Simulation summary

With r2SCAN+rVV10, we obtain for Ba6As3N (R-3) a per-atom electron population of the occupied N(2p) states of 4.8 and an occupied N 2p band center relative to the valence band maximum of -0.56 eV.

Calculations on tetragonal RhAuZn$_2$ (P4/mmm, tetragonal) with r²SCAN yield an absorption cross section per unit volume of a small sphere in water from 400 to 700 nm of 15 μm²/μm³ and an absorption cross section per unit volume of a small sphere in water from 700 to 1350 nm of 6.0 μm²/μm³.

With r²SCAN, we obtain for trigonal ThAm$_2$O$_6$ (P$\bar{3}$m1, trigonal) a resistivity–mean free path product along the worst axis of 245 ×10⁻¹⁶ Ω m² and a spin polarisation of the current of 100 %.

Calculations on CdPaCl6 (R-3) with r2SCAN+rVV10 yield an occupied Cl 3p band center relative to the valence band maximum of -3.99 eV.

With r2SCAN+rVV10 shifted to the HSE06 gap, we obtain for trigonal ordered MgI$_{0.5}$Cl$_{1.5}$ (P$\bar{3}$m1, trigonal) a n$_∞$ of 1.79, an ε$_{inf}$ of 3.22, a refractive index at 589 nm of 1.82, a double refraction at long wavelengths of 0.008, a 589 nm birefringence of 0.008 and an Abbe number V$_d$ of 38.

With r2SCAN+rVV10, we obtain for orthorhombic Sr$_3$Pd$_2$Bi$_3$ (Cmcm, orthorhombic) a DOS(E$_F$) (with SOC) of 0.30 per eV per atom.

Calculations on hexagonal CrFeIr (P$\bar{6}$m2, hexagonal) with r²SCAN yield a lightness (L*) of 82, a CIELAB a* of -2, a CIE b* of -1 and a chroma in the CIE L*a*b* colour space of 2.

With r2SCAN+rVV10, we obtain for CsYFeS3 (P21/m) a per-atom electron population of the occupied Cs(5p) states of 6.0, an occupied Cs 5p band center relative to the valence band maximum of -8.98 eV, a per-atom electron population of the occupied Y(4d) states of 1.8, a per-atom electron population of the occupied Fe(3d) states of 6.5, an occupied Fe 3d band center relative to the valence band maximum of -3.39 eV and a per-atom electron population of the occupied S(3p) states of 4.9.